First-principles data

## monoclinic divanadium trioxide, gap: own, wavelength: 589, thickness: 500
r2SCAN+U with independent particles and r2SCAN+U's gap, at long wavelengths results
static refractive index in the independent-particle approximation: 2.77
IPA birefringence Δn(0) in the static limit: 0.513